DFT results

Formula; Case; Functional; Remark; Result
α-cristobalite SiO₂(101) slab bearing 4.9 single silanols (≡Si-OH) per square nanometer of surface; "band of the antisymmetric Ru-C stretch of CH bonded to two C and Ru (mixed with the skeletal bend at CH bonded to two C and Ru; one mode per cell) at the reacting site before the step O-Ru(C5H5)* + H2O + H2O → O-Ru(OH)* + CpH + H2O (earlier: RuCp2 binds at O-H and loses Cp as CpH), 1.6 nm² per periodic cell"; rev-vdW-DF2; -; average length of the stretching bonds 2.096 Å
interstitial oxygen near the interface between amorphous La₂O₃ and the underlying amorphous SiO₂; located 3.2 Å from interface 1 within a-La₂O₃, at q = +2 bonded to 4 La + 1 O, at q = -2 bonded to 4 La, EF at the amorphous La₂O₃ VBM, vs molecular O₂; r²SCAN; "one site in one model; includes a wider rearrangement of the stack; the defect moves or rebonds away from this site; not converged with the cell's size; its depth differs with its charge; not checked against measurements"; ΔEf, charge state -2 1.29 eV
ferroelectric orthorhombic HfO₂; W-for-Hf substitution, charge +1, spin 1/2, about C1 symmetry, nucleus: Hf with 7 O at 2.03 to 2.26 Å, 3.47 Å from the atom with the most spin; PBEsol on HSE06 geometries; "hardly checked against measurements for such a metal; the electron may be partly the host's own; the isotropic part lacks core polarization"; "isotropic hyperfine coupling constant of ¹⁷⁷Hf 14.6 MHz; dipolar ¹⁷⁷Hf hyperfine coupling constant T (A∥ = a_iso + 2T) 0.30 MHz"
O-covered Ir(111) (0.25 ML, fcc sites, 2×2); "surface Ir atom (bonded to 9 Ir, and to C of the adsorbate; 1.1 Å below the adsorbate-free surface's top heavy atom) beside intact adsorbed (1,3-cyclohexadiene)(methylcyclopentadienyl)iridium, coverage = 0.98/nm2"; r2SCAN ΔSCF on r2SCAN+rVV10 geometries; "its lab check passed, but had no case like this; partly dissociated, with a bond stretched by over 18%; a bond of the surface opens"; "Ir 4f7/2 BE shift from the substrate signal -0.42 eV; final-state (screening) contribution to the Ir 4f7/2 binding energy shift from the substrate line 0.10 eV"